First-principles data

According to DFT (PBEsol), Cd3MnO4 [#221] (uniaxial strain ∥ [001]: -1.5%) has an average DOS within approximately ±0.4 eV of the Fermi level of 0.071 states/eV per atom, a highest spin moment of any atom of 4.392 μB, an E(ε) − E(0) of 1.132 meV atom⁻¹ and a longitudinal stress in uniaxial tension (+) or compression (−) of -2.040 GPa. According to revPBE, Ti2W2AlC3 [#156] (uniaxial [0001] strain of +2%, laterally clamped) has an average DOS within approximately ±0.4 eV of the Fermi level of 0.300 states/eV per atom. At the PW91 level, L10 MnPd shows an average DOS within approximately ±0.4 eV of the Fermi level of 0.479 states/eV per atom and a highest spin moment of any atom of 3.702 μB. Experiment gives MnPd (CuAuI type, P4/mmm) an ordered moment of 4.4 μB (for Mn, 298 K, neutron diffraction). According to DFT (r2SCAN), VNbAs2Cl2 [P2/m] (+1% biaxial strain in the (010) plane) (remark: doubtful: the average over energy may be far from the value at the Fermi level itself, and can even change the other way) has an average DOS within approximately ±0.4 eV of the Fermi level of 0.335 states/eV per atom. According to WC, Mo6PbSe4S4 [P-1] (-0.5% biaxial strain in the (001) plane) (remark: doubtful: the average over energy may be far from the value at the Fermi level itself, and can even change the other way) has an average DOS within approximately ±0.4 eV of the Fermi level of 0.465 states/eV per atom. At the AM05 level, PdCu7In4 [#164] shows an average DOS within approximately ±0.4 eV of the Fermi level of 0.231 states/eV per atom. At the PBE+D3(BJ) level, Mo2VReS8 [#25] (-2.4% equibiaxial strain in (010)) shows an average DOS within approximately ±0.4 eV of the Fermi level of 0.391 states/eV per atom, an E(ε) − E(0) of 14.31 meV atom⁻¹ and an avg. in-plane stress (+ = tension) of -5.777 GPa. According to DFT (PBEsol), V2Nb3Ta2C7 [R3m] (-1% uniaxial strain along [0001]) has an average DOS within approximately ±0.4 eV of the Fermi level of 0.408 states/eV per atom, an E(ε) − E(0) of 1.295 meV atom⁻¹ and a longitudinal stress in uniaxial tension (+) or compression (−) of -4.173 GPa. According to rev-vdW-DF2, ordered PtSSe0.5Te0.5 [#12] (uniaxial strain ∥ [010]: +1%) has an average DOS within approximately ±0.4 eV of the Fermi level of 0.280 states/eV per atom, an E(ε) − E(0) of 0.763 meV atom⁻¹ and a longitudinal stress in uniaxial tension (+) or compression (−) of 1.166 GPa. At the SCAN level, Fe [I4/mmm] (+1% biaxial strain in the (001) plane) shows an average DOS within approximately ±0.4 eV of the Fermi level of 1.153 states/eV per atom and a highest spin moment of any atom of 2.299 μB. In the lab, unstrained Fe (fcc, Fm-3m) shows an ordered moment of 0.7 μB (for Fe, metastable fcc phase). According to AM05, Hf6AlSiC4 [#187] has an average DOS within approximately ±0.4 eV of the Fermi level of 0.259 states/eV per atom. At the DFT (PBE) level, WMo5N6 [#164] (+4.5% shear, axes [0001] and [11-20]) shows an average DOS within approximately ±0.4 eV of the Fermi level of 0.489 states/eV per atom, an E(ε) − E(0) of 17.00 meV atom⁻¹ and a shear stress component of 11.87 GPa.